Simulation summary

With HSE12s, we obtain for a (110)-oriented surface of Sr₃Cu₂Ge₃ [Cmcm] (t_film = 7.9 Å) a computed VBM–CBM gap of 0.00 eV.

With HSE12s, we obtain for the (100) surface of Hf2Ta3VC6 [C2/m] (4.7 Å film) an E_vac − E_F of 3.56 eV.

With DFT (LDA), we obtain for the point defect Pb_In (site 3 of 4) in In₄Ga₃As₇ [Cm] (1 out of 12) (remark: doubtful: it includes the strain energy of another functional's geometry) a substitutional energy of 1.12 eV.

Calculations on the neutral point defect Mgᵢ in MgSe₂ [Pnnm] (24-atom simulation cell, Se-rich chemical potentials) with r2SCAN+D3(BJ) yield a formation energy of 2.53 eV.